Calculated properties

ordered Ga0.5Al0.125In0.375P [#6]; MACE-MPA-0 (machine-learned potential); enthalpy of mixing ΔH_mix from the Pm end members GaAlP2 and GaInP2: 1.194 meV atom⁻¹